With r2SCAN+rVV10, we obtain for CF₄ on the fluorinated anatase TiO₂(101) surface, terminal F 5.2 nm⁻², bridging F 5.2 nm⁻² (molecular adsorbate, areal density 0.86 nm⁻²) a closest-contact distance between adsorbate F and surface Ti atoms not bonded to each other of 3.70 Å and a maximum adsorption-induced C–F bond length change of 0.007 Å.